[r2SCAN] 4H-SiC, carbon-site chlorine adjacent to fluorine at an interstitial site, most favourable atomic arrangement for each defect charge (remark: not checked against measurements): relaxation volume at charge +1, Fermi level at the top of the valence band = 19.5 Å^3, Ω_rel for q = +1 with EF at the conduction-band minimum = 19.8 Å^3, change in formation energy per unit tensile biaxial strain in the (001) plane for charge state +1 with the Fermi level at the valence band maximum = -515 meV/%, lowest slope of formation energy vs. tensile strain among defect orientations, uniaxial stress along [100], charge +1, Fermi level at the valence band maximum = -228 meV/%, upper limit over orientations of the formation energy vs. tensile strain slope, uniaxial stress along [100], charge +1, Fermi energy at the valence band edge = -185 meV/%
[ωB97M-V//r²SCAN+rVV10] adsorbed AlCl3 on the hydroxylated (-111) surface of monoclinic ZrO2, with 4.5 bridging OH groups per nm², molecularly adsorbed at 0.75 per nm² (remark: not checked against measurements; a bond of the surface opens): E(adsorbate/surface) − E(surface) − ½E(Al2Cl6) = -3.12 eV
[HSE06 on r²SCAN geometries] In-Ga-Zn oxide (amorphous, 2:2:1 metal atomic ratio), In atom (bonded to 6 O at 2.07 to 2.31 Å), pristine, quenched model 5 (remark: such values missed their lab check, which had only other elements; a learned potential made the glass): ¹¹⁵In NMR quadrupolar coupling parameter C_Q = -209 MHz
[r²SCAN+rVV10] wurtzite Al0.75Sc0.25N doped with O (6.25% of anion sites), charge-compensated by cation vacancies (2.08% of cation sites), (0001) film, biaxial strain ε = +3%, one Al35Sc12N45O3 quasirandom cell, no domain walls (remark: not checked against measurements): elastic stiffness coefficient c11 (Voigt notation) = 286 GPa, elastic stiffness coefficient c12 (Voigt notation) = 118 GPa, elastic stiffness coefficient c13 (Voigt notation) = 116 GPa, elastic stiffness coefficient c33 (Voigt notation) = 176 GPa, elastic stiffness coefficient c44 (Voigt notation) = 118 GPa
[HSE06 on r²SCAN geometries] low-density a-InGaZnO4 model with ρ = 5.24 g·cm⁻³, Zn atom (bonded to 4 O at 1.88 to 2.13 Å), pristine, quenched model 3 (remark: such values missed their lab check; a learned potential made the glass): ⁶⁷Zn quadrupole coupling constant (C_Q) = -26.2 MHz
[ωB97M-V/SMD//B3LYP-D4] the aqueous oxidation of the Si-Si bond of Si(SiH3)F2-SiH3 (a cluster model of silicon) by H2O2 with F⁻, 3 further explicit waters, etchant at 1 mol/L, its parts already together, multistep oxidation (remark: this method missed its lab check; the change with temperature is unreliable): ΔG‡ at 80 °C (maximum rise in G from the reactants or any prior on- or off-path minimum) = 55.2 kJ mol⁻¹, log10 of the per-bond transition state theory rate in s⁻¹ at 80 °C with 1 M preformed etchant complex = 4.7
[PBEsol ΔSCF on r²SCAN+rVV10 geometries] amorphous SiO2 with 4.1 OH groups/nm², O atom (in a molecule with no bond to the surface; bonded to C; accepting 2 H bonds from O) of intact adsorbed HCOOH, areal coverage of 0.69 per square nanometer (remark: not checked against measurements; one small patch, and a learned potential made the glass; the surface is metastable, as it has a lower form): O 1s core-level shift (CLS) from the line of O bound to C in gas-phase HCOOH = -0.13 eV
[r2SCAN] cubic gallium arsenide GaAs (space group F-43m), S substituting for As at the As core of a 90° Shockley partial, Burgers vector 1/6⟨112⟩, line along ⟨110⟩, glide plane (111), core structure: glide set, with the double-period reconstruction, one defect per 16.0 Å of line (remark: this method missed its lab check in Si; includes the potential of a charged line, which depends on the cell): binding energy to the dislocation (positive = attractive) at a Fermi level 0.2 eV above the VBM = 0.23 eV, binding energy to the dislocation (positive = attractive) at a Fermi level 0.82 eV above the VBM = 1.88 eV
[r²SCAN-D4//PBE0-D3(BJ)] gas-phase reaction Ge(NHMe)4 → GeH(NHMe)3 + HN=CH2 (remark: not checked against measurements): reaction enthalpy ΔHr at T = 298 K = 132.2 kJ mol⁻¹
[ωB97M-V//ωB97X-D3(BJ)] unimolecular decomposition of isolated CdH⁺ to Cd and H⁺ (remark: not checked against measurements): 0 K dissociation energy = 6.79 eV
[r2SCAN] amorphous gallium zinc oxide with an atomic Ga:Zn ratio of 1:2, O atom (bonded to 1 Ga and 2 Zn; 3.15 Å from the defect) at interstitial H (charge -1; as a hydroxyl; nearest metals Ga at 2.3 Å, Ga at 2.5 Å, Ga at 2.6 Å, Zn at 3.1 Å and Zn at 3.1 Å) (remark: not checked against measurements; a learned potential made the glass; metals trap two of the electrons, and in HSE06 such forms are almost never as stable as charge +1; without the cell's charged background, about 0.2 eV higher per unit of positive charge; with the core hole its sign may differ): initial-state O 1s core-level binding energy shift relative to the O average in the defect-free film = -0.34 eV, initial-state chemical shift of the O 1s XPS binding energy from the same atom's defect-free value = -0.34 eV
[RPBE//rev-vdW-DF2] HCO* → CO* + H* on Al/Co-terminated CoAl(110) (remark: not checked against measurements): ΔE_rxn (species adsorbed separately) = -1.38 eV
[ωB97M-V/SMD//B3LYP-D4 with no outer waters] [Ru(C2H3N3)2(H2O)4]³⁺ dissolved in water, octahedral, doublet, ligand bound by 2 ring N, protonated at ring N ×2; ligand, in any protonation state: 1,2,4-triazole: IAO net charge q(Ru) = 1.33 e, mean intrinsic atomic orbital charge per 1,2,4-triazole ligand = 0.42 e, IAO group charge averaged over the water ligands = 0.21 e, IAO charge on the most positive H = 0.453 e, spin population at the Ru center = 0.92
[PBEsol on rescaled r²SCAN geometries] MoSi2 (space group I4/mmm), free-standing 1.78 nm thick (101) film, 18 atomic layers, both faces Si-terminated and cut 0.99 Å above the next Mo layer, 300 K, current along [010] (remark: not checked against measurements): ballistic conductance per unit width at E − EF = -0.2 eV = 10.2 G₀/nm, ballistic conductance per unit width at E − EF = -0.1 eV = 9.02 G₀/nm, ballistic conductance per unit width at E − EF = +0.1 eV = 7.68 G₀/nm, ballistic conductance per unit width at E − EF = +0.2 eV = 6.60 G₀/nm
[rev-vdW-DF2] the reaction Cu(acac)2* → Cu(acac)* + acac* on Al-terminated θ-CuAl2(001) precovered with 5.5 C2H5 per nm², 1.83 nm² cell, acac: acetylacetonate (remark: the surface itself rearranges; the layer rearranges into a higher form than its reference, and a lower one may exist; getting through the layer probably has a higher barrier): Cu-O bond length in the transition state (breaking bond) = 2.67 Å, imaginary frequency of the transition state (magnitude, rigid slab) = 11 cm⁻¹, transition-state net Bader charge of the adsorbate = -3.27 e, zero-point energy correction to the forward activation energy = -0.02 eV
[rev-vdW-DF2] bare TiN(100), ordered monolayer of the phosphonic acid C2H7O3P (R-PO(OH)2 → RPO3H* + ½ H2, R = ethyl) (remark: not checked against measurements; a small difference, which magnifies errors): incremental reaction energy per added molecule (3.20 → 3.74 nm⁻², negative if exothermic) = -2.7 eV, incremental reaction energy per added molecule (3.74 → 4.48 nm⁻², negative if exothermic) = -3.3 eV